Calculated properties

ωB97M-V//ωB97X-D3(BJ) predicts that the metathesis reaction Nb(CH3)3Cl2 + AlH3 → NbH(CH3)2Cl2 + AlH2(CH3) in the gas phase (remark: not checked against measurements) has an enthalpy of reaction at 298 K of -13.6 kJ mol⁻¹, a ΔG_rxn (100 °C, 1 bar) of -25.8 kJ mol⁻¹, a ΔG_rxn (200 °C, 1 bar) of -29.2 kJ mol⁻¹, a ΔG_rxn (300 °C, 1 bar) of -32.5 kJ mol⁻¹ and a ΔG_rxn (400 °C, 1 bar) of -35.8 kJ mol⁻¹.
HISS gives an interstitial H2 molecule in amorphous In-Ga oxide (In:Ga = 2:1) (mean over sites beside voids, Fermi level at the conduction band minimum, against H2 gas) (remark: a learned potential made the glass; not checked against measurements) a formation energy of molecular H2 (q = 0) of 0.27 eV.
PBEsol predicts that Ni diffusion along the Σ5 (210)[001] symmetric tilt grain boundary in fcc Cu (remark: the same calculation in r2SCAN missed its lab check) has a substitutional Ni energy relative to the most stable Ni site there of 0.00 eV, a ΔE(Ni_Cu–V_Cu) vs. the lowest-energy Ni configuration there of 0.46 eV and a relative stability of the Ni interstitial/interstitialcy (energy above the lowest-energy Ni state there) of 0.31 eV.
r2SCAN gives an interstitial N2 molecule in amorphous In-Ga-Zn oxide (In:Ga:Zn = 1:4:1) (site beside a cavity, molecular N2 when q = 0, no metal–N bond at either end, n-type limit with E_F at the CBM, vs. N2 gas) (remark: a learned potential made the glass; not checked against measurements; without dispersion; one site in one model) an energy required to form the defect in charge state 0 of 1.54 eV.
RPBE//r²SCAN+rVV10 predicts that the reaction Zn* + 2 HCl(g) + 2 NH3(g) → Zn vacancy holding 2 H + ZnCl2(NH3)2(g) at a top Zn atom (originally bonded to 3 O) on clean (10-10) facet of wurtzite-structure ZnO (1.34 nm^2 surface supercell) (remark: not checked against measurements) has an overall ΔE per removed atom of -2.75 eV.
DD-PBE0 on HSE06 geometries predicts that a La_Hf center in baddeleyite-type HfO2 (charge +2, spin 3/2, about C1 symmetry, nucleus: O with 3 Hf at 2.13 to 2.17 Å, 1 La at 2.37 Å and 1 O at 2.37 Å, 2.37 Å from the atom with the most spin) (remark: a lower, rearranged state exists) has an isotropic ¹⁷O HFCC of -2.00 MHz, an anisotropic part b of the ¹⁷O hyperfine interaction (A∥ = a_iso + 2b) of -3.43 MHz, an electric quadrupole interaction constant eQV_zz/h of O-17 of 0.59 MHz and a N↑ − N↓ in the atom's Voronoi cell of 0.056 electrons.
optB88-vdW//rev-vdW-DF2 predicts that SiCl3N(CH3)2 adsorbed on Si-terminated CoSi2(111) (remark: the same calculation in rev-vdW-DF2 missed its lab check on binding energies) has a ΔG_ads (harmonic approximation, 200 °C, 10 Pa) of 0.59 eV, a ΔG_ads (harmonic approximation, 300 °C, 10 Pa) of 0.86 eV and a ΔG_ads (harmonic approximation, 400 °C, 10 Pa) of 1.13 eV.
PBEsol ΔSCF on r²SCAN+rVV10 geometries predicts that a Si atom (bonded to 3 H and N, and to 3 Mo of the surface) of intact adsorbed SiH3(NiPr2) on bare (110)-oriented molybdenum surface (adsorbed at a surface density of 0.89 × 10¹⁴ per cm²) (remark: not checked against measurements; at best metastable, as a reacted form is lower) has a vacuum-referenced Si 2p3/2 BE shift (adsorbate-free substrate's work function added) from the gas-phase SiH3(NiPr2) value for Si with bonds to 3 H and N of -1.26 eV.
transition-state theory on r²SCAN+rVV10 gives the reaction HfI4 → HfI3* + I* (with one of the surface's OH pulled off it and onto the Hf in the product's settled form) on Cu2O(100) with 5.6 bridging OH/nm² (model of native copper oxide) (10 Pa gas pressure, 1.43 nm² cell) (remark: this method missed its lab check on sticking probabilities; a lower path may exist; the saddle covers only part of the step) a log10 of the reverse rate constant in s⁻¹ at 250 °C of 0.0 and a log10 of the reaction probability per surface collision at 250 °C of 0.0.
r²SCAN+rVV10 gives the etch step PF3(g) → F (on 1 In and 1 Zn) + PF2 (on 1 O) (PF3 breaking its P-F bond) on clean a-InGaZnO4 surface (supercell cross-section 1.16 nm²) (remark: one patch of a glass that a learned potential made) a zero-point energy term ΔZPE in the reaction barrier from the adsorbed state of 0.00 eV, a ΔE_ZPE of the transition state vs. separated reactants of 0.02 eV, a ZPE(adsorbed reactant state) − ZPE(separated reactants) of 0.02 eV and a ΔZPE_rxn (separated reactants → product) of 0.03 eV.
rev-vdW-DF2//r²SCAN+rVV10 gives the etch step (*Si)SiCl3 + *Si-Cl → *Si-*Si + SiCl4(g), where the two that stay were already bonded before the step (SiCl4 leaving, with a neighbour's Cl; once the site has reacted with 2 HCl) on Cl-terminated Si(100)-(2×1), one Cl per dimer atom (1.18 nm^2 surface supercell) (remark: r2SCAN+rVV10 missed its lab check on desorption; includes the strain of a crowded layer) a ΔE_rxn including desorption of the products of 0.93 eV and a desorption energy of the gaseous reaction product of 0.30 eV.
rev-vdW-DF2//r²SCAN+rVV10 gives AlCl3 on α-cristobalite SiO2 (101) with 4.9 NH2 per square nanometre (intact molecule, surface coverage 0.61 nm^-2) (remark: not checked against measurements; counts from the monomer, though the vapour can be largely dimers; the surface is metastable, as it has a lower form) a binding energy to the surface (negative if bound) of -2.15 eV.
RPBE-D3//r²SCAN+rVV10 predicts that WCl6 on amorphous Al2O3 with 7.2 OH/nm² (intact molecule, surface coverage 0.90 nm^-2) (remark: not checked against measurements; one small patch, and a learned potential made the glass; the surface is metastable, as it has a lower form; a bond of the surface opens) has a binding energy to the surface (negative if bound) of -0.80 eV.
DD-r²SCAN gives an Os_Si center in beta-Si3N4 (spin magnetic moments of 0 and 1 μB in charge states 0 and -1, respectively) (remark: the carrier changes its orbital on the way; from an extrapolated curve; such barriers missed their lab check, and real ones can be far lower) a classical thermal barrier for electron capture from the 1D configuration-coordinate model, starting charge state 0 of 1.40 eV.
r2SCAN gives Ru (Fm-3m) (under [100] uniaxial tensile stress) (remark: past the first instability in r2SCAN) a minimum eigenvalue of the acoustic tensor at 7.5% tensile strain of 123.0 GPa, a minimum eigenvalue of the acoustic tensor at 12.5% tensile strain of 114.0 GPa and a minimum eigenvalue of the acoustic tensor at 20% tensile strain of 41.7 GPa.
vdW-DF2 predicts that O adatom on a bare Re(0001) slab (adsorbate surface density 0.95 × 10¹⁸ m⁻²) (remark: the same calculation in r2SCAN+rVV10 missed its lab check) has a binding energy to the surface (negative if bound) of -6.28 eV and an E_ad referenced to 0.5 O2 of -3.58 eV.
r²SCAN + Landauer transport predicts that an Ru(0001)/a-TaN/Ru(0001) sandwich with a roughly 15 Å melt-quenched TaN layer between hcp Ru electrodes (arithmetic mean of 3 small samples, bottom-up order, close-packed directions of the two crystals parallel) (remark: this method missed its lab check on sharp joins of pure metals; a learned potential made the glass) has a resistance–area product (RA) of 6.90 fΩ m².
r2SCAN gives a Ga atom (bonded to 4 O; 3.28 Å from the defect) at an O vacancy holding one H (charge +1; as H on metal; the missing O was bonded to 4 In; nearest metals In at 2.1 Å, In at 2.2 Å, In at 2.3 Å, Ga at 3.3 Å and In at 3.6 Å) in amorphous oxide of In and Ga in the atomic ratio 1:2 (remark: such values missed their lab check; a learned potential made the glass) a ⁷¹Ga quadrupole coupling constant (C_Q) of 4.5 MHz and an asymmetry parameter η of the electric field gradient tensor of 0.44.
HSE06 on r²SCAN geometries gives an O atom (neighbours Ga at 1.82 Å (which has 4 O), Zn at 1.89 Å (4 O), In at 2.10 Å (5 O); 2.66 Å from the defect) at interstitial H (charge -1; as H on metal; nearest metals Zn at 1.8 Å, In at 1.9 Å, Ga at 2.7 Å, In at 3.2 Å and Ga at 3.2 Å) in non-crystalline In–Ga–Zn oxide with [In]:[Ga]:[Zn] = 1:3:2 (remark: such values missed their lab check; a learned potential made the glass; usually not the lowest form at this charge) a ¹⁷O quadrupolar coupling constant C_Q of 5.50 MHz and an asymmetry parameter η of the electric field gradient tensor of 0.53.
r²SCAN on r²SCAN+rVV10 geometries gives the reaction B-N + H2 → B-H + H-N of one molecule with one B-N bond in amorphous SiBCN (hydrogen content 8 at.%, cell composition Si28B24N54C8H10) (at one 1.4 Å bond picked as typical, with the attacked B bonded to 2 N and 1 C, and the leaving N to 1 H, 1 B and 1 Si at angles of 120° and 123° to the bond) (remark: barely checked against measurements; the glass is a bond-switching model; this glass's gap and easiest reactions may be those of defects; probably about 0.2 eV too low, to judge by coupled cluster on molecules; the attacked bond doesn't fully break) a barrier height ΔE‡ relative to the infinitely separated molecule and glass of 2.04 eV and an activation energy relative to the molecule's lowest-energy state next to the bond of 2.08 eV.
LAK on r²SCAN geometries predicts that an O atom (bonded to 2 In and 2 Zn; 3.37 Å from the defect) at interstitial H (charge -1; as H on metal; nearest metals Zn at 1.6 Å, Ga at 1.8 Å, In at 3.0 Å, Zn at 3.5 Å and In at 3.5 Å) in non-crystalline In–Ga–Zn oxide with [In]:[Ga]:[Zn] = 2:1:2 (remark: such values missed their lab check; a learned potential made the glass; usually not the lowest form at this charge; includes a lasting rearrangement of the glass) has a ¹⁷O quadrupolar coupling constant C_Q of 1.93 MHz.
r²SCAN+rVV10 gives wurtzite MgO with 8 Be for Mg in 16 formula units (one special quasirandom structure, stress-free) (remark: not checked against measurements; the rock-salt cell is probably only metastable; the wurtzite cell's phonons weren't tested) an energy relative to the rock-salt phase of -152.5 meV per formula unit.
PBE0-D3(BJ) predicts that the gas-phase reaction ZrCl4(PMe3) → ZrCl4 + PMe3 (remark: not checked against measurements) has a bond dissociation enthalpy at 298 K of 105.1 kJ mol⁻¹ and a reaction entropy at a temperature of 298 K and a pressure of 1 bar of 157 J/(mol K).
HISS predicts that an undercoordinated Si atom with three Si neighbours near the interface of a HfO2/SiO2 stack on Si(001) (0.4 Å into the Si from interface 1, the upper (001) face of Si against SiO2, total charge +1, reaction: Si-H → bare Si + H in a nearby bond) (remark: one path at one site in one model; the products have a lower arrangement; the same calculation in HSE06 missed its lab check) has an activation energy of the reverse reaction of 0.80 eV.
PBEsol on r²SCAN geometries predicts that the coherent twin boundary on (111) in InP (F-43m) (rotational twin, 2% biaxial compressive strain in-plane) (remark: not checked against measurements) has a planar fault energy of 5.2 mJ/m².
RPBE on r²SCAN+rVV10 geometries predicts that one Bi atom on free-standing monolayer 1H-MoSe2 with two neighbouring empty Se columns (remark: not checked against measurements; leaving the opening costs more) has a penetration barrier through the sheet from the landing site of 2.45 eV.
HISS predicts that missing O atom near the interface of an Al2O3 film on GaN(0001) (2.9 Å deep in a-Al2O3 on N-face GaN (000-1), interface 2, 3 Al neighbours) (remark: one site in one model; shallow levels aren't counted; includes a wider rearrangement of the stack; a lower structure may be missing) has a stable defect charge at E_F − E_V = 0, with E_V that of GaN of 2 e and a charge state with the lowest formation energy for E_F at the CBM of GaN of 0.00 e.
ωB97M-V//ωB97X-D3(BJ) gives the gas-phase silylation Co(CH2CHCH2)(CO)3 + SiH2Cl2 → Co(SiHCl2)(CO)3 + CH3CHCH2 (remark: not checked against measurements; part of the path wasn't followed, so the barrier may be higher) an activation enthalpy ΔH‡ at 298 K for the singlet pathway from isolated reactants of 69.8 kJ mol⁻¹.
harmonic transition-state theory on RPBE//rev-vdW-DF2 gives the HF(a) → F(a) + H(a) dissociation step on the Ir(111) facet a log10(k_1/s⁻¹), forward step, T = 200 °C of 4.2, a log10(k_1/s⁻¹), forward step, T = 300 °C of 5.4, a log10(k_1/s⁻¹), forward step, T = 400 °C of 6.2, a log10 of the reverse rate constant in s⁻¹ at 300 °C, per site at unit coverages of 7.9 and a log10 γ at 300 °C, γ = reaction probability per gas-surface collision of -7.9.
scalar-relativistic r²SCAN predicts that an isolated neutral Cl–Cd atom pair (lowest-energy state found, with respect to the isolated atoms) (remark: not checked against measurements) has a V(r = 0.25 Å) of 8635.2 eV, a V(r = 0.3 Å) of 5761.7 eV, a V(r = 0.35 Å) of 3963.7 eV, a V(r = 0.4 Å) of 2770.7 eV, a V(r = 0.5 Å) of 1480.0 eV and a V(r = 0.6 Å) of 866.8 eV.
LC-ωPBE-D3(BJ)/SMD//B3LYP-D4 gives Ge-H bond cleavage in Ge(SiH3)2(OH)-H (SiGe cluster model) by aqueous HF2⁻ (3 extra explicit H2O, [etchant] = 1 M, direct route, no adduct) (remark: this method missed its lab check) a reactant-complex free energy at 25 °C, referenced to the free reactants of 22.7 kJ mol⁻¹, a free energy barrier measured from the isolated reactants at 25 °C for forming Ge–F and breaking Ge–H with H transfer of 119.3 kJ mol⁻¹ and a product-complex free energy at 25 °C, referenced to the free reactants of 6.3 kJ mol⁻¹.
HSE06 on r²SCAN+rVV10 geometries predicts that 2H-MoS2 (P63/mmc) with Ta on 12.5% of the Mo sites (2.3×10²¹ cm⁻³) (bulk layered crystal, periodic array of neutral dopants, at the undoped r2SCAN+rVV10 lattice, no spin-orbit coupling) (remark: not checked against measurements) has a host-core-aligned shift of the valence band maximum (VBM) with doping of 0.319 eV, a VBM spectral weight of 90 %, a Ta contribution to the valence band maximum of 8.4 %, a conduction-band shift ΔE_c relative to the undoped crystal, aligned at the host cores of 0.108 eV, a Bloch character retained by the conduction band edge of 92 % and a Ta contribution to the conduction band minimum of 1.5 %.